First-principles data

Q: What does transition-state theory on r²SCAN+rVV10 give for In/Ir(111) (single adatom, B step, triangular microfacet) (remark: this method missed its lab check on barriers; the program warned about an electronic state; only a scale, as the barrier is under 3 kT)?
A: The rate per path of descending the step by a hop (400 °C) is 6.5e+10 s⁻¹.